compound; symmetry; case; theory; remark; surface energy [J/m2]
Th-Pd compound ThPd; Pnma; (001) surface, 11.6 Å slab; GGA-PBEsol; -; 1.57
Nb-Au compound Nb3Au2; I4/mmm; (001) surface, 7.6 Å slab; DFT-LDA; doubtful: it includes the strain energy of another functional's geometry; 1.96
Ru-Co-Al compound RuCoAl2; P4/mmm; (110) surface, 4.1 Å slab; GGA-PBEsol; -; 2.58
rock-salt yttrium nitride; Fm-3m; (001) surface, 12.3 Å slab; SevenNet-l3i5 (machine-learned potential); -; 0.93